Simulation summary

Calculations on an H atom (of a hydroxyl; nearest O at 0.988 and 1.80 Å; its O has Zn at 2.14 Å (which has 4 O), In at 2.24 Å (6 O), In at 2.38 Å (6 O)) at interstitial H (charge -1; as a hydroxyl; nearest metals In at 2.6 Å, In at 2.6 Å, In at 2.8 Å, In at 2.9 Å and Zn at 2.9 Å) in amorphous indium gallium zinc oxide with an atomic ratio of In:Ga:Zn = 10:1:1 with LAK on r²SCAN geometries (remark: such values missed their lab check, which had only other elements; a learned potential made the glass; metals trap two of the electrons, and in HSE06 such forms are almost never as stable as charge +1; includes a lasting rearrangement of the glass) yield a ²H QCC (C_Q) of 0.222 MHz and an EFG asymmetry parameter η of 0.06.